ωB97X-D3(BJ) predicts that the gas-phase complex formed between RhCl(CO)2 and CH3C(O)OH before protolysis releases HCl and leaves Rh(CH3C(O)O)(CO)2 (spin multiplicity 1) has a Rh–Cl separation for the bond that undergoes scission in the reaction of 2.35 Å, a Mayer bond order (MBO) of the Rh–Cl bond cleaved during the reaction of 0.63, a H–O separation for the bond that undergoes scission in the reaction of 1.01 Å, a Mayer bond order (MBO) of the H–O bond cleaved during the reaction of 0.83, a Rh–O distance (bond formed in the reaction) of 2.13 Å and a MBO(Rh–O) for the bond formed during the reaction of 0.25.
ωB97X-D3(BJ) predicts that the reactant complex of the gas-phase protolysis RhCl2F + HF → RhClF2 + HCl (triplet) has a Rh–Cl separation for the bond that undergoes scission in the reaction of 2.22 Å, a Mayer bond order (MBO) of the Rh–Cl bond cleaved during the reaction of 0.99, a H–F separation for the bond that undergoes scission in the reaction of 0.94 Å, a Mayer bond order (MBO) of the H–F bond cleaved during the reaction of 0.89, a Rh–F distance (bond formed in the reaction) of 2.29 Å and a MBO(Rh–F) for the bond formed during the reaction of 0.20.
ωB97X-D3(BJ) predicts that the gas-phase ligand exchange Rh(Me-amd)(CO)2 + AlCl3 → RhCl(CO)2 + Al(Me-amd)Cl2 (Me-amd: N,N'-dimethylacetamidinate) has a r(Rh–Cl) for the bond formed in the first product of 2.24 Å, a Mayer bond order between the newly bonded Rh and Cl atoms in the first product of 0.84, a first product's Hirshfeld charge on rhodium of 0.27 e, a newly formed Al–N bond distance in product 2 of 1.90 Å, a Mayer bond index for the Al-N bond formed in the second product of 1.46 and a Hirshfeld charge at the Al center of the second product of 0.46 e.